DFT results

| Compound | Symmetry | Theory | Shear modulus μ [GPa] | E-modulus [GPa] | Poisson's ratio | ρ_calc [g/cc] | B [GPa] | AU | observed |
|---|---|---|---|---|---|---|---|---|---|
| Tm2O2S (thulium oxysulfide) | P-3m1, #164 | r2SCAN | 78.1 | 197 | 0.26 | 8.61 | 139 | 0.13 | density = 8.59 g/cm³ (X-ray) |
| CaSr2O3 | Fddd, #70 | r2SCAN | 64.6 | 159 | 0.23 | 4.55 | 99.4 | 0.02 | - |
| Ru3Hf3SiP2 | P-62m, #189 | r2SCAN | 115 | 295 | 0.29 | 11.4 | 230 | 0.10 | - |
| Ag2In2Te3Se | C2 | r2SCAN+rVV10 | 13.4 | 36.6 | 0.37 | 5.90 | 46.4 | 1.0 | - |
| In3La2Ba | P4/mmm, #123 | r2SCAN | 18.6 | 48.3 | 0.30 | 6.29 | 39.8 | 2.5 | - |
| Mn9Ti2Sc | R-3m, #166 | r2SCAN | 74.2 | 164 | 0.10 | 5.85 | 68.6 | 0.13 | - |
| scheelite-type calcium chromate(VI) | - | r2SCAN | 40.2 | 105 | 0.30 | 3.51 | 88.1 | 0.25 | CaCrO4 (I41/amd): density = 3.12 g/cm³, bulk modulus = 103.7 GPa |
| Sr2IrCuAl4 | Amm2 | r2SCAN | 39.7 | 97.2 | 0.23 | 5.13 | 56.9 | 0.66 | - |
| RhMgPr | Pnma, #62 | r2SCAN | 27.3 | 73.3 | 0.34 | 6.70 | 76.8 | 0.34 | - |
| ZrMn6AlSn5 | P-6m2 | r2SCAN | 58.4 | 138 | 0.18 | 7.34 | 71.6 | 0.04 | - |
| V4O7F5 | P1 | r2SCAN+U | 43.8 | 92.5 | 0.06 | 3.52 | 29.9 | 1.1 | - |
| SnMnAg2Te4 | I-42m, #121 | r2SCAN+rVV10 | 12.2 | 33.4 | 0.37 | 5.77 | 43.9 | 0.96 | - |
| InTe2 | C2/m | r2SCAN+rVV10 | 12.2 | 32.0 | 0.30 | 6.29 | 25.0 | 1.3 | - |
| Al2AuRu | P4/mmm, #123 | r2SCAN | 83.2 | 217 | 0.30 | 10.2 | 185 | 0.12 | - |
| Cr4WV5 | P4/mmm, #123 | r2SCAN | 64.9 | 170 | 0.31 | 8.19 | 148 | 0.91 | - |
| NaCaScCl6 | P-31c | r2SCAN+rVV10 | 11.9 | 30.8 | 0.30 | 2.31 | 24.3 | 0.24 | - |